First-principles data

GaTeCl (space group Pnnm)
functional: PBE+D3
hole eff. mass (directional harmonic avg.): 0.357 m₀

diamond cubic Si (space group Fd-3m), point defect Li_i (q = 0), 32-atom cell, from the pure elements
functional: PBE
E_form: 0.30 eV